Cs4Ag2PBi (Amm2), neutral Bi-on-Ag antisite, 32-atom cell, from the pure elements by SOGGA (remark: doubtful: it includes the strain energy of another functional's geometry) => ΔE_f 0.2 eV
Ni4PdLa2Sb3 (No. 115), V(Sb)^× (5-fold site), 30-atom cell, μ_i = μ_i(pure element) by SevenNet-0 (machine-learned potential) => ΔE_f 2.4 eV
NaTi2O4 (Fd-3m), neutral Na vacancy, 28-atom cell, from the pure elements by PET-OMat-S (machine-learned potential) => ΔE_f 1.6 eV
Pd8Si2S (No. 2), V(Si)^×, 33-atom cell, μ_i = μ_i(pure element) by r2SCAN+D3(BJ) (remark: doubtful: it includes the strain energy of another functional's geometry) => ΔE_f 3.1 eV
Bi2Ti6N (No. 164), Bi(i)^×, 27-atom cell, μ_i = μ_i(pure element) by r²SCAN => ΔE_f 4.9 eV
Ni6YGe6 (No. 162), V(Ge)^× (site 1 of 3), 39-atom cell, μ_i = μ_i(pure element) by MACE-MPA-0 (machine-learned potential) => ΔE_f 1.2 eV
MnAc2O2Se2 (No. 2), V(Se)^×, 28-atom cell, μ_i = μ_i(pure element) by r2SCAN+rVV10 (remark: doubtful: it includes the strain energy of another functional's geometry) => ΔE_f 4.7 eV
SnIn5Au3 (No. 156), Au(In)^× (site 1 of 5), 36-atom cell, μ_i = μ_i(pure element) by MACE-MPA-0 (machine-learned potential) => ΔE_f 0.2 eV
InSb5Te9 (No. 156), In(Sb)^× (site 3 of 5), 45-atom cell, μ_i = μ_i(pure element) by HSE (remark: doubtful: it includes the strain energy of another functional's geometry) => ΔE_f -0.6 eV
Ga4Pd3PtSr2 (No. 115), V(Pd)^× (4-fold site), 30-atom cell, μ_i = μ_i(pure element) by HSE (remark: doubtful: it includes the strain energy of another functional's geometry) => ΔE_f 1.2 eV
AlLaGeO5 (No. 15), V(O)^× (next to 1 Ge), 48-atom cell, μ_i = μ_i(pure element) by r²SCAN => ΔE_f 3.8 eV
Ir3Ru3V2 (No. 187), neutral vanadium-on-Ru antisite defect, 24-atom cell, μ_i = μ_i(pure element) by r²SCAN => ΔE_f -0.7 eV
GaNi3LaB (No. 162), Ni(Ga)^×, 36-atom cell, μ_i = μ_i(pure element) by HSE (remark: doubtful: it includes the strain energy of another functional's geometry) => ΔE_f 0.3 eV
double perovskite RuGdSr2O6, Gd(Ru)^×, 40-atom cell, μ_i = μ_i(pure element) by GGA-PBEsol (remark: not the ground state) => ΔE_f -3.5 eV
AlGa6La (No. 123), V(Al)^×, 32-atom cell, μ_i = μ_i(pure element) by GGA-PBEsol => ΔE_f 0.2 eV
UCu4Al8 (I4/mmm), neutral B interstitial, 26-atom cell, from the pure elements by SevenNet-l3i5 (machine-learned potential) => ΔE_f 0.9 eV